Simulation summary

| formula | space group | system | functional | result |
|---|---|---|---|---|
| SiC | P3m1 | +3% biaxial strain in the (11-20) plane | DFT-LDA | ΔE vs. the undeformed cell 31.16 meV per atom; average in-plane stress (tensile positive) 15.62 GPa |
| BaAg2SiS2Te2 | C2 | +0.8% biaxial strain in the (001) plane | SevenNet-l3i5 (machine-learned potential) | ΔE vs. the undeformed cell 0.381 meV per atom; average in-plane stress (tensile positive) 0.269 GPa |
| NbP2 | #12 | +0.5% biaxial strain in the (001) plane | r2SCAN meta-GGA | ΔE vs. the undeformed cell 0.759 meV per atom; average in-plane stress (tensile positive) 1.525 GPa |
| Li2MgCdBiSb | #25 | +3.6% shear strain between [001] and [100] | r2SCAN meta-GGA | ΔE vs. the undeformed cell 2.952 meV per atom; shear stress 1.031 GPa |
| PdF4 | #43 | +1.6% biaxial strain in the (001) plane | r2SCAN+D3(BJ)-ATM | ΔE vs. the undeformed cell 2.017 meV per atom; average in-plane stress (tensile positive) 1.645 GPa |
| rutile SnO2 | #136 | +0.75% biaxial strain in the (100) plane | PET-OMat-S+D3(BJ) (machine-learned potential) | ΔE vs. the undeformed cell 0.887 meV per atom; average in-plane stress (tensile positive) 1.738 GPa |
| α-BeO | - | +3.6% uniaxial strain along [1-100], other dimensions held | r2SCAN meta-GGA | ΔE vs. the undeformed cell 11.44 meV per atom; tension-positive uniaxial stress 15.03 GPa |
| cubic ZnTe | - | -1.6% uniaxial strain along [111] | DFT-LDA | ΔE vs. the undeformed cell 1.623 meV per atom; tension-positive uniaxial stress -1.161 GPa |
| wurtzite InAs | #186 | +1% uniaxial strain along [11-20] | r2SCAN meta-GGA | ΔE vs. the undeformed cell 0.682 meV per atom; tension-positive uniaxial stress 0.764 GPa |
| ZrTiPt2Si2 | #115 | -2.4% biaxial strain in the (100) plane | MACE-MPA-0+D3(BJ) (machine-learned potential) | ΔE vs. the undeformed cell 18.83 meV per atom; average in-plane stress (tensile positive) -7.348 GPa |
| AlB7N8 | #156 | -1% biaxial strain in the (0001) plane | r2SCAN meta-GGA | ΔE vs. the undeformed cell 3.926 meV per atom; average in-plane stress (tensile positive) -9.788 GPa |
| PbHfO3 | #160 | -2.25% biaxial strain in the (0001) plane, other dimensions held | DFT-LDA | ΔE vs. the undeformed cell 18.48 meV per atom; average in-plane stress (tensile positive) -10.14 GPa |
| ZnO | #216 | +4.5% uniaxial strain along [001], other dimensions held | r2SCAN meta-GGA | ΔE vs. the undeformed cell 13.16 meV per atom; tension-positive uniaxial stress 7.691 GPa |
| zinc-blende ZnSe | F-43m | +4.5% uniaxial strain along [110] | Stillinger-Weber (force field) | ΔE vs. the undeformed cell 11.89 meV per atom; tension-positive uniaxial stress 3.932 GPa |
| 2H-AlN | - | +1.5% shear strain between [1-100] and [11-20] | PET-OMat-S (machine-learned potential) | ΔE vs. the undeformed cell 0.932 meV per atom; shear stress 1.871 GPa |
| CsCl-type BaTe | - | -1.5% biaxial strain in the (001) plane, other dimensions held | GGA-PBEsol | ΔE vs. the undeformed cell 5.438 meV per atom; average in-plane stress (tensile positive) -1.563 GPa |
| K2SrSnTe4 | I-42m | +1.5% uniaxial strain along [100], other dimensions held | r2SCAN meta-GGA | ΔE vs. the undeformed cell 0.771 meV per atom; tension-positive uniaxial stress 0.433 GPa |
| AlB2N3 | Cmc21 | +2% biaxial strain in the (001) plane | r2SCAN meta-GGA | ΔE vs. the undeformed cell 12.39 meV per atom; average in-plane stress (tensile positive) 13.75 GPa |
| GaAlNP | #160 | +1% biaxial strain in the (0001) plane, other dimensions held | MACE-MPA-0 (machine-learned potential) | ΔE vs. the undeformed cell 1.975 meV per atom; average in-plane stress (tensile positive) 1.950 GPa |
| KRbIn2As2O | #8 | +1.5% shear strain between [010] and [100] | GGA-PBEsol | ΔE vs. the undeformed cell 0.345 meV per atom; shear stress 0.280 GPa |
| AlB2PAs2 | Imm2 | +2% uniaxial strain along [010], other dimensions held | GGA-PBEsol | ΔE vs. the undeformed cell 4.591 meV per atom; tension-positive uniaxial stress 4.684 GPa |
| RaSrBr4 | R-3m | +2% biaxial strain in the (0001) plane | GGA-PBEsol | ΔE vs. the undeformed cell 2.870 meV per atom; average in-plane stress (tensile positive) 0.637 GPa |
| Rb2NaP | #194 | -1.5% biaxial strain in the (0001) plane | rSCAN | ΔE vs. the undeformed cell 1.983 meV per atom; average in-plane stress (tensile positive) -0.556 GPa |
| α-PbO2-type GeO2 | - | +3% shear strain between [010] and [100] | PET-MAD-S 1.6 (machine-learned potential) | ΔE vs. the undeformed cell 4.429 meV per atom; shear stress 5.155 GPa |